{"formula": "Pd4GeSe8", "sg": "I-4m2", "case": "neutral Ge-on-Se antisite defect (3-fold site), 26-atom simulation cell, with respect to the elemental phases", "xc": "DFT (r2SCAN)", "defect formation energy [eV]": 0.0}
{"formula": "TaWSe2Te2", "sg": "P3m1", "case": "neutral Ta vacancy defect (next to 6 Se), 36-atom simulation cell, with respect to the elemental phases", "xc": "hybrid DFT (HSE06)", "remark": "doubtful: it includes the strain energy of another functional's geometry", "defect formation energy [eV]": 4.4}
{"formula": "AuSb2F12", "sg": "P-1", "case": "neutral F vacancy (site 3 of 6), 30-atom cell, from the pure elements", "xc": "HSE06+D3(BJ)", "remark": "doubtful: it includes the strain energy of another functional's geometry", "defect formation energy [eV]": 2.2}
{"formula": "Bi4Sb2SeTe8", "sg": "P3m1", "case": "neutral Te vacancy defect (site 2 of 8), 45-atom simulation cell, with respect to the elemental phases", "xc": "DFT (r2SCAN)", "remark": "doubtful: it includes the strain energy of another functional's geometry", "defect formation energy [eV]": 1.7}
{"formula": "W2MoReS8", "sg": "Imm2", "case": "neutral Re-on-W antisite defect, 24-atom simulation cell, with respect to the elemental phases", "xc": "r2SCAN+rVV10", "remark": "doubtful: the cells may differ in a second way, such as a distortion that only some of them made, so their differences needn't come from the stated change", "defect formation energy [eV]": 1.7}
{"formula": "PdIn2", "sg": "I4/mcm", "case": "neutral Pd vacancy defect, 24-atom host supercell, Pd-rich regime", "xc": "GAM", "remark": "doubtful: it includes the strain energy of another functional's geometry", "defect formation energy [eV]": 1.7}
{"formula": "YScAs2O8", "sg": "I-4m2", "case": "neutral As vacancy (site 1 of 2), 36-atom cell, from the pure elements", "xc": "DFT (LDA)", "remark": "doubtful: it includes the strain energy of another functional's geometry", "defect formation energy [eV]": 12.7}
{"formula": "Hf2NbC3", "sg": "P-3m1", "case": "neutral Hf vacancy, 24-atom cell, from the pure elements", "xc": "DFT (PBEsol)", "defect formation energy [eV]": 8.4}
{"formula": "Cd7ZnS8", "sg": "Imm2", "case": "neutral S vacancy defect (next to 5 Cd and 1 Zn), 32-atom simulation cell, with respect to the elemental phases", "xc": "WC", "remark": "doubtful: it includes the strain energy of another functional's geometry", "defect formation energy [eV]": 2.4}
{"formula": "GaAlPSb", "sg": "P2/m", "case": "neutral Ga vacancy defect, 32-atom simulation cell, with respect to the elemental phases", "xc": "DFT (r2SCAN)", "defect formation energy [eV]": 1.2}
{"formula": "Na2PdH4", "sg": "I4/mmm", "case": "neutral Pd vacancy defect, 28-atom simulation cell, with respect to the elemental phases", "xc": "DFT (r2SCAN)", "defect formation energy [eV]": 2.1}
{"formula": "Cd2Zn6S5Se3", "sg": "P3m1", "case": "neutral S-on-Se antisite (next to 4 Cd), 48-atom cell, from the pure elements", "xc": "BEEF-vdW", "remark": "doubtful: it includes the strain energy of another functional's geometry", "defect formation energy [eV]": -0.5}